Computed values

## As2Se3 in C2/m, Nb on As's site, on the 4i site with 6 Se neighbours at a mean 2.68 Å
r2SCAN+rVV10 results
remark: this charge state isn't settled
nearest-neighbour distance dNN of Nb (neighbour: Se), charge 0: 2.43 Å
Δr(Nb) from the lattice site, q = 0: 0.20 Å